When Cr2NiB2 (chromium nickel boride) (Cmcm) is calculated with PBE, the mean atomic volume is 8.9 Å3/atom.

We ran r2SCAN+rVV10 on L12 Ni3Pd (Pm-3m) (remark: doubtful) and found that its Fermi-surface average of vF is 2.617 10⁵ m/s.

When a free-standing 2D crystal of ZnMgAsCl is calculated with PBE+U (remark: doubtful), the electron affinity (EA) is 3.88 eV.

We ran WC on a sheet of MoSe2 and found that its electron affinity (EA) is 3.78 eV.

We ran PBEsol on TaNb2AsO10 (Pm) (-3% uniaxial strain along [010]) and found that its strain energy per atom is 8.385 meV atom⁻¹ and its uniaxial tensile stress (negative in compression) is -6.606 GPa.

When ZrSiC2 (P3m1) is calculated with PBE (remark: doubtful), the CBM effective mass is 0.65 m_0.

When moncheite (PtTe2) (+3% uniaxial strain along [0001], other dimensions held) is calculated with r2SCAN+D3(BJ) (remark: without LO-TO splitting), the highest optical phonon frequency at Γ is 169 cm^-1.

When Li6TeO6 (R-3) (+3.6% biaxial strain in the (0001) plane) is calculated with PBE, the computed Eg is 3.03 eV.